Relaxed structures from a DFT study of MgCp2 adsorbed on Si(110), with one H on each top Si atom

They can include metastable forms and reference structures, such as a clean host or a free molecule. Learned potentials proposed many of the starting structures, and made any amorphous part.

A slab (C10H34MgSi60), relaxed in r2SCAN+rVV10 with the first 24 atoms held:
105
Lattice="11.531 0 0 0 10.8715 0 0 0 31" pbc="T T F"
H 0 0.874 5
H 3.844 0.874 5
H 7.687 0.874 5
H 1.922 3.203 5
H 5.766 3.203 5
H 9.609 3.203 5
H 0 6.309 5
H 3.844 6.309 5
H 7.687 6.309 5
H 1.922 8.639 5
H 5.766 8.639 5
H 9.609 8.639 5
Si 0 0 6.214
Si 3.844 0 6.214
Si 7.687 0 6.214
Si 1.922 4.077 6.214
Si 5.766 4.077 6.214
Si 9.609 4.077 6.214
Si 0 5.436 6.214
Si 3.844 5.436 6.214
Si 7.687 5.436 6.214
Si 1.922 9.513 6.214
Si 5.766 9.513 6.214
Si 9.609 9.513 6.214
Si -0.001 1.359 8.13
Si 3.843 1.36 8.129
Si 7.687 1.36 8.125
Si 1.921 2.718 8.13
Si 5.765 2.718 8.129
Si 9.609 2.718 8.129
Si 0 6.795 8.129
Si 3.842 6.794 8.129
Si 7.687 6.794 8.13
Si 1.921 8.153 8.127
Si 5.765 8.152 8.129
Si 9.609 8.153 8.129
Si -0.001 -0.001 10.05
Si 3.843 0 10.048
Si 5.765 4.079 10.047
Si 9.61 4.075 10.049
Si 3.842 5.434 10.047
Si 11.529 5.437 10.049
Si 1.921 9.512 10.044
Si 5.764 9.511 10.048
Si 9.608 9.512 10.047
Si 7.686 10.87 10.039
Si 1.919 4.076 10.05
Si 7.688 5.436 10.05
Si 0 1.351 11.976
Si 3.844 1.36 11.967
Si 7.684 1.36 11.952
Si 1.92 2.715 11.971
Si 5.764 2.721 11.966
Si 9.609 2.712 11.967
Si 3.842 6.791 11.968
Si 7.687 6.795 11.971
Si 11.528 6.797 11.969
Si 1.922 8.152 11.96
Si 5.764 8.152 11.968
Si 9.606 8.16 11.972
Si 7.676 0.004 13.863
Si 1.921 4.083 13.881
Si 5.764 4.083 13.881
Si 9.606 4.08 13.877
Si 3.842 5.427 13.882
Si 7.686 5.426 13.882
Si 11.529 5.422 13.875
Si 1.93 9.512 13.871
Si 5.764 9.521 13.877
Si 9.597 9.53 13.885
Si 0.005 10.852 13.891
Si 3.843 10.864 13.878
H 0.02 0.861 15.101
H 3.837 0.862 15.094
H 7.651 0.9 15.056
H 1.917 3.211 15.095
H 5.765 3.208 15.093
H 9.61 3.208 15.093
H 3.841 6.302 15.094
H 7.692 6.298 15.096
H 11.524 6.289 15.093
H 1.957 8.622 15.07
H 9.573 8.645 15.09
H 5.773 8.653 15.094
H 0.069 8.134 16.457
H 9.456 1.135 16.605
H 7.848 9.872 16.959
H 1.599 10.195 17.264
C 0.255 8.425 17.48
C 9.16 0.71 17.552
C 8.313 10.458 17.739
C 1.061 9.512 17.905
H 10.641 6.903 18.642
C 11.279 7.775 18.634
Mg 10.41 9.926 18.592
C 9.537 1.192 18.832
H 10.17 2.045 19.026
C 8.169 10.246 19.134
C 1.052 9.533 19.323
H 7.575 9.473 19.599
C 8.924 0.367 19.809
C 0.242 8.46 19.773
H 1.581 10.236 19.95
H 0.046 8.204 20.804
H 9.007 0.484 20.879

A slab (C10H34MgSi60), relaxed in r2SCAN+rVV10 with the first 24 atoms held:
105
Lattice="11.531 0 0 0 10.8715 0 0 0 31" pbc="T T F"
H 0 0.874 5
H 3.844 0.874 5
H 7.687 0.874 5
H 1.922 3.203 5
H 5.766 3.203 5
H 9.609 3.203 5
H 0 6.309 5
H 3.844 6.309 5
H 7.687 6.309 5
H 1.922 8.639 5
H 5.766 8.639 5
H 9.609 8.639 5
Si 0 0 6.214
Si 3.844 0 6.214
Si 7.687 0 6.214
Si 1.922 4.077 6.214
Si 5.766 4.077 6.214
Si 9.609 4.077 6.214
Si 0 5.436 6.214
Si 3.844 5.436 6.214
Si 7.687 5.436 6.214
Si 1.922 9.513 6.214
Si 5.766 9.513 6.214
Si 9.609 9.513 6.214
Si 0.002 1.359 8.129
Si 3.844 1.359 8.129
Si 7.687 1.359 8.128
Si 1.923 2.718 8.129
Si 5.766 2.718 8.126
Si 9.61 2.717 8.128
Si 0.001 6.796 8.126
Si 3.844 6.795 8.129
Si 7.688 6.797 8.128
Si 1.923 8.155 8.129
Si 5.765 8.155 8.13
Si 9.611 8.154 8.128
Si 1.923 4.078 10.048
Si 5.767 4.078 10.043
Si 9.61 4.077 10.047
Si 0 5.436 10.043
Si 3.845 5.436 10.048
Si 7.689 5.438 10.047
Si 9.612 9.516 10.045
Si 7.688 10.87 10.046
Si 0.004 0.002 10.05
Si 3.843 0.003 10.051
Si 1.925 9.511 10.05
Si 5.764 9.513 10.05
Si 0.004 1.361 11.971
Si 3.843 1.363 11.972
Si 7.689 1.353 11.966
Si 1.922 2.728 11.974
Si 5.77 2.714 11.956
Si 9.609 2.714 11.964
Si -0.001 6.801 11.957
Si 3.847 6.789 11.973
Si 7.691 6.802 11.963
Si 1.926 8.153 11.972
Si 5.765 8.156 11.972
Si 9.611 8.162 11.966
Si 1.913 4.1 13.888
Si 5.784 4.077 13.863
Si 9.608 4.084 13.87
Si 3.859 5.416 13.886
Si 7.693 5.433 13.87
Si 11.518 5.439 13.865
Si 1.925 9.523 13.883
Si 5.764 9.524 13.884
Si 9.612 9.523 13.882
Si 0.003 10.865 13.883
Si 3.844 10.869 13.885
Si 7.688 10.864 13.882
H 0.005 0.87 15.095
H 3.842 0.87 15.1
H 7.688 0.87 15.092
H 1.878 3.216 15.093
H 5.822 3.192 15.066
H 9.613 3.218 15.09
H 3.897 6.298 15.092
H 7.688 6.299 15.089
H 11.48 6.328 15.065
H 5.762 8.65 15.097
H 9.613 8.645 15.091
H 1.925 8.654 15.099
H 3.957 3.088 16.341
H 1.888 6.555 16.296
C 3.85 3.065 17.414
C 1.836 6.512 17.373
H 1.93 1.963 17.697
H 11.445 5.438 17.733
H 3.692 7.58 18.002
C 2.78 2.471 18.13
H 5.689 4.112 18.119
C 0.793 5.924 18.133
C 2.788 7.053 18.273
C 4.766 3.603 18.354
Mg 2.753 4.75 18.575
C 3.035 2.64 19.515
C 1.102 6.101 19.506
C 2.333 6.799 19.592
C 4.261 3.341 19.653
H 2.412 2.286 20.323
H 0.499 5.773 20.34
H 2.832 7.097 20.503
H 4.732 3.614 20.586
